With rev-vdW-DF2, we obtain for the decomposition of surface-bound CH2COH to surface-bound CHCOH and hydrogen adatom on Rh(111) a breaking C-H bond distance at the TS of 1.52 Å, a magnitude of the imaginary vibrational wavenumber at the saddle point, slab kept rigid of 782 cm⁻¹, a net Bader charge of the adsorbate at the transition state of -0.16 e and a ZPE correction to Ea,fwd of -0.11 eV.